Calculated properties

| Compound | Symmetry | Case | Method | VBM depth below vacuum [eV] |
|---|---|---|---|---|
| BaSn2O3 | C2/c | (110) surface, 15.0 Å film | PBEsol | 4.5 |
| Cs2GeF2Cl4(100) slab | I4/mmm | 3.5 Å thick film | HSE06 | 7.4 |
| KAuS3(001) slab | C2/c | 6.9 Å thick film | HSE06 | 5.5 |
| scheelite-type KTcO4 | I41/a | (001) surface, 12.6 Å film | HSE06 | 8.7 |